Computed values

In-doped wurtzite GaN with In on 8.33% of cation sites, (0001) film, +1% epitaxial strain, one Ga₄₄In₄N₄₈ SQS supercell / r2SCAN+rVV10 / mean in-plane Born effective charge of Ga (plane normal to c) 2.66 e / mean c-axis Born effective charge of Ga 2.78 e / mean in-plane Born effective charge of In (plane normal to c) 2.76 e / mean c-axis Born effective charge of In 2.93 e / mean in-plane Born effective charge of N (plane normal to c) -2.67 e / mean c-axis Born effective charge of N -2.80 e
monoclinic ZrO2 [P21/c], interstitial Pd / r2SCAN with HSE06 band edges (remark: a lower state may be missing; a further charge may be stable) / lowest stable net charge 0.00 e
HfRhSn [P-62m], r2SCAN structure / LAK / average carrier speed at the Fermi level 5.22 ×10⁵ m/s
a single Ru adatom on Cu(100) with Ta in a quarter of its top layer / r2SCAN+rVV10 (remark: the adatom is metastable, as it's lower once it enters or rearranges the surface; the adatom is partly embedded, or the surface buckles under it; the added element's arrangement is assumed) / shortest distance to an Ta atom at the most stable adsorption site 2.20 Å / vertical adatom height in the most favourable adsorption site, referenced to the clean surface's outermost atom 1.32 Å / QTAIM (Bader) charge at the minimum-energy site -0.40 e / size of the adatom's Hirshfeld spin moment at its lowest-energy binding site 0.00 μB
Mg₂Au [Pnma, orthorhombic], r2SCAN-relaxed structure, b < a < c / r2SCAN + Boltzmann transport with a constant relaxation time (remark: this method missed its lab check on Hall coefficients for a constant mean free path; a component's sign depends on the scattering that is assumed) / 295 K ordinary Hall coeff. (low field, B along a, − for electrons, + for holes) 0.255 ×10⁻¹⁰ m³/C / ordinary low-field Hall coefficient R_H for B ∥ b at 295 K (negative for electrons) 0.449 ×10⁻¹⁰ m³/C / low-field ordinary Hall coeff. (295 K, B ∥ c, n-type negative) 1.08 ×10⁻¹⁰ m³/C / ordinary Hall coefficient R_0 in the weak-field limit at 295 K, averaged over directions (negative for electron-like carriers) 0.594 ×10⁻¹⁰ m³/C
bulk GaAs (F-43m) in which Te substitutes for 6.25% of the As (N_Te = 1.4×10²¹ cm⁻³), non-SOC calculation, ordered array of neutral impurities, host at its undoped r2SCAN lattice constants / r2SCAN (remark: not checked against measurements) / L-valley offset from the conduction band edge in the undoped material 0.411 eV / change with doping in the height of the L valley above the conduction band edge -0.037 eV
AuCu3-type YPd₃, structure optimized with r2SCAN / HSE06 + Boltzmann transport with a constant mean free path (remark: not checked against measurements) / orbital magnetoresistance with the field perpendicular to the current (three-axis average, field × mean free path = 100 T nm) 0.20 % / orbital magnetoresistance with the field perpendicular to the current (three-axis average, field × mean free path = 1000 T nm) 14 % / longitudinal orbital magnetoresistance Δρ/ρ at Bℓ = 100 T nm, averaged over three axes 0.18 % / longitudinal orbital magnetoresistance Δρ/ρ at Bℓ = 1000 T nm, averaged over three axes 11 %
amorphous InGaZnO4, In atom (bonded to 6 O; 3.66 Å from the defect) at an O vacancy holding one H (charge +1; as H on metal; the missing O was bonded to 2 Ga and 1 Zn; nearest metals Zn at 2.2 Å, Ga at 2.2 Å, Ga at 2.4 Å, Zn at 2.8 Å and Ga at 3.2 Å) / LAK on r2SCAN geometries (remark: such values missed their lab check, which had only other elements; a learned potential made the glass) / QCC C_Q for In-115 196 MHz
Cu-for-Al substitution at the metastable Σ5 (310)[001] STGB of θ-CuAl₂, one antisite per 0.91 nm² of boundary area / PBEsol (remark: not checked against measurements) / ΔW_sep per antisite atom (Rice-Wang, negative for embrittlement), antisite atom at its as-cleaved position 0.42 eV
bare Ru(0001), reaction [C5H14NSi]* + CoCp(CO)2 → C5H5* + [C5H14NSi]Co(CO)2* (CoCp(CO)2 = dicarbonyl(cyclopentadienyl)cobalt) at a full inhibitor layer of (dimethylamino)trimethylsilane (bound by SiMe3(NMe2) → SiC5H14N* + ½ H2; 1.9 per nm²), 1.57 nm² cell / r2SCAN+rVV10 (remark: not checked against measurements) / final-state energy with products adsorbed, relative to reactants at infinite separation 0.10 eV
Si(100)-(2×1) with one OH and one H on each dimer (OH all on the same side of the row) and adsorbed SiI₄, molecular adsorption, coverage 0.85 nm⁻² / r2SCAN+rVV10 / Bader charge on the adsorbate (net, positive for electron loss) 0.06 e / vacuum level shift upon adsorption 0.00 eV
CHNH₂/IrAl(110) with mixed Al/Ir termination / r2SCAN+rVV10//rev-vdW-DF2 (remark: the same calculation in rev-vdW-DF2 missed its lab check) / reaction energy to form it from the gases CH₄, NH₃ and H₂ 0.72 eV